Computed values

We ran DFT (r2SCAN) on the (100) surface of MnPt7Ge2 in I4/mmm (3.9 Å film) and found that its net magnetic moment μ is 0.49 μB per atom.
We ran DFT (PBEsol) on the Ni₂PdCo₃ (112̄0) surface in P3m1, trigonal (film thickness 5.1 Å) and found that its D(E) averaged from about 0.2 eV below to about 0.2 eV above EF is 1.254 states/eV per atom, its DOS spin polarization near EF is -75.59 % and its maximum spin magnetic moment on a single atom is 1.986 μB.
We ran mTASK on the AgPd₃Hf₂ (110) surface in P4mm, tetragonal (film thickness 9.7 Å) and found that its workfunction is 3.70 eV.
When Sn₄Sc₃Si in P6̄, hexagonal is calculated with DFT (r2SCAN) (remark: doubtful: the cell and its end members may not have kept one structure), the ΔE_mix vs. P6̄2m Sc₃Si₅ and P6̄2m Sc₃Sn₅ is 15.15 meV/atom.
We ran HSE06+D3 on a sheet of Ca2PbBr6 in C2/m (2 layers) and found that its EA is 3.19 eV.
When PbNiF₆ in R3̄, rhombohedral is calculated with r2SCAN+rVV10, the theoretical VBM–CBM gap is 1.03 eV.
We ran DFT (PBEsol) on CoBaSe₂O₈ in R3̄, rhombohedral and found that its maximum spin magnetic moment on a single atom is 2.539 μB.
We ran DFT (PBEsol) on Rh₄Cr₃ in I4/mmm, tetragonal and found that its mean atomic volume is 12.6 Å^3/atom.